| crystal | case | functional | nearest-neighbour C_ads–Ir_surf distance [Å] | nearest-neighbour O_ads–Ir_surf distance [Å] | intra-adsorbate C–H bond length [Å] | intra-adsorbate C–O bond length [Å] |
|---|---|---|---|---|---|---|
| HCO/Ir(211) (methylcyclopentadienyl precoverage 1.6 nm⁻²) | supercell area of 1.82 nm² | rev-vdW-DF2 | 1.93 | 2.12 | 1.11 | 1.28 |